Simulation summary

V_O defect in the interface region of a-La2O3 on a-SiO2 (layer: amorphous SiO2, distance from interface 1: 3.3 Å, bonded atoms: 2 Si) was studied in r2SCAN (remark: one site in one model; not converged with the cell's size; the same calculation in HSE06 missed its lab check), where its (0/-2) charge transition level above the VBM of amorphous La2O3 equals 3.15 eV.
V_O defect in the interface region of a-La2O3 on a-HfO2 (layer: amorphous HfO2, distance from interface 2: 4.1 Å, bonded atoms: 3 Hf) was studied in HISS (remark: one site in one model; a nearby site is lower; a lower state of another sort isn't counted; a lower structure may be missing; the same calculation in HSE06 missed its lab check), where its (+2/+1) charge transition level above the VBM of amorphous La2O3 equals 3.34 eV.